Cd2SiS4(101) surface (I-42m)
functional: DFT (r2SCAN)
ionization potential (IP): 6.57 eV